Calculated properties

InGaZnO₄ (indium gallium zinc oxide), oxygen recoil atom, layered, Ga/Zn-ordered structure, axes b < a < c, bonded to 3 In and 1 Zn, 182-atom cell at 0 K, kicked about 3° off [100], 60° from pointing at a bonded neighbour, on a line that passes 0.9 Å from the In atom 3.9 Å ahead; r2SCAN molecular dynamics (remark: this method missed its lab check in oxides; may depend on the k-points and the cell's size; from the kinematics of one head-on collision with a free atom); minimum hydrogen ion kinetic energy to reach the recoil threshold for any stable defect 61.4 eV; minimum helium ion kinetic energy to reach the recoil threshold for any stable defect 21.4 eV; minimum boron ion kinetic energy to reach the recoil threshold for any stable defect 14.2 eV; minimum fluorine ion kinetic energy to reach the recoil threshold for any stable defect 13.8 eV; minimum argon ion kinetic energy to reach the recoil threshold for any stable defect 16.8 eV; minimum arsenic ion kinetic energy to reach the recoil threshold for any stable defect 23.6 eV